First-principles data

## CdTeMoO6 in P-42_1m
rev-vdW-DF2 results
hole mass (harmonic mean over directions): 1.832 m_e

## HfTi3Si4 in Pm, -4.5% biaxial strain in the (001) plane, other dimensions held
PBEsol results
density of states within about 0.2 eV of the Fermi level: 0.285 states/eV per atom

## Cu8SbAs3 in Amm2, +1% biaxial strain in the (010) plane
PBE results
volume: 15.2 Å³ per atom

## w-BN
r2SCANh results
calculated band gap: 6.47 eV
measured: BN (h-BN, P63/mmc): band gap = 5.97 eV (approximate)